Simulation summary

r2SCAN-D4//ωB97X-D3(BJ) gives the gas-phase dissociative electron attachment e⁻ + BCl2(OEt) → BCl2⁻ + OEt (remark: not checked against measurements; a structure keeps a stray imaginary mode) a thermochemical threshold at 0 K of 4.34 eV.
scalar-relativistic CCSD(T) predicts that a free pair of neutral lutetium and osmium atoms (lowest-energy state found, with respect to the isolated atoms) (remark: not checked against measurements; lacks spin-orbit coupling, which matters here) has an E_int at R = 2 Å of -2.512 eV.
transition-state theory on r2SCAN+rVV10 predicts that MoO2Cl2 adsorbed on a full inhibitor layer of (dimethylamino)trimethylsilane (bound by SiMe3(NMe2) + H* → SiC3H9* + C2H7N; 2.7 per nm²) on a-WO3 surface (4.1 OH nm⁻²) representing the native oxide of tungsten (supercell area 1.46 nm², p_gas = 10 Pa) (remark: not checked against measurements; one patch of a glass that a learned potential made; with estimated vibrations) has a log10 of the equilibrium fractional coverage by the intact molecule at 400 °C, ignoring reactions of -10.1.
r2SCAN on r2SCAN+rVV10 geometries predicts that an N atom (bonded to 2 C, and to W of the surface) of intact adsorbed 1,2,4-triazole on bare W(110) (coverage 0.88 per nm²) has a Bader atomic charge q(N) in the electronic ground state of -1.21 e, an atoms-in-molecules (AIM) charge on N with the core vacancy present and its charge counted of -1.20 e and a number of electrons gained by the adsorbate on core-hole formation from Bader analysis, which overestimates the charge transfer of 0.82.